r2SCAN on HSE06 geometries predicts that a germanium–germanium defect pair (GeSi–GeSi) in β-silicon nitride (charge -1, spin 1/2, about C1 symmetry, nucleus: Si with 4 N at 1.73 to 1.74 Å, 4.51 Å from the atom with the most spin) (remark: this charge is never the stable one) has a net spin on the atom (in its Voronoi cell) of 0.005 electrons.